Simulation summary

| Compound | Space group | Case | Method | Remark | Result |
|---|---|---|---|---|---|
| monoclinic ScRh3Al | No. 12 | - | r2SCAN | - | bulk modulus B0 190 GPa |
| Mg6CoFe16CrO31N | P1 | - | HSE06 | - | theoretical Eg 2.14 eV |
| TmWO3(PO4) | P-1 | - | r²SCAN+rVV10 | 4f moments left out | magnetization M 0.00 μB per atom |
| wurtzite-derived Mg2SbN3 | No. 36 | - | r2SCAN | - | mass density 4.35 g/cm^3; signed distance to the hull of all other phases (positive above) -14 meV per atom; cohesive energy of the solid 3.92 eV atom⁻¹ |
| TaCoB2 | Cmcm | - | r2SCAN | - | magnetization M 0.00 μB per atom |
| orthorhombic CoSiTe4 | No. 63 | - | r²SCAN+rVV10 | the magnetic order is undecided | magnetization M 0.04 μB per atom |
| orthorhombic ZrTiMn2Ge2 | No. 38 | - | r2SCAN | - | maximum atomic magnetic moment μ_max 3.45 μB; μ0M 0.65 T; Fermi-level spin polarization magnitude 4 %; energetic preference for ferromagnetism over the lowest-lying alternative ordering 111 meV per magnetic atom |
| rhombohedral TiMoC2 | No. 166 | - | PBEsol+DMFT at 600 K with a fixed double counting, paramagnetic | - | Eg (DMFT, paramagnetic) 0.0 eV; DMFT mass renormalization 1.09; electronic specific heat coefficient γ per formula unit from dynamical mean-field theory 3.4 mJ/(mol K²); instantaneous on-site magnetic moment m_inst (DMFT) 1.73 μB; long-time local moment from DMFT 0.09 μB |
| monoclinic MgNiFeGaO5 | No. 8 | - | r²SCAN+U | - | shear elastic modulus 37 GPa; E 99 GPa |
| triclinic InAlNbSe5 | No. 1 | - | r²SCAN+rVV10 | - | mass density 5.15 g/cm^3; signed distance to the hull of all other phases (positive above) 21 meV per atom; cohesive energy of the solid 4.22 eV atom⁻¹; N(EF) 0.12 per eV per atom |
| hexagonal Mn3C2N | No. 187 | double counting: fixed, bands: pbesol, kelvin: 600 | PBEsol+DMFT at 600 K with a fixed double counting | - | percentage of magnetic-ion-derived states at the poorer edge of the DMFT gap Eg, reported as 0 if Eg is zero or set by a wide band 0.00 %; mean persistent Mn moment (DMFT) 0.36 μB |
| rhombohedral Zr6MnRu3Ga2O2 | No. 166 | - | PBEsol | - | maximum atomic magnetic moment μ_max 1.75 μB; μ0M 0.07 T; Fermi-level spin polarization magnitude 13 %; energetic preference for ferromagnetism over the lowest-lying alternative ordering 9 meV per magnetic atom |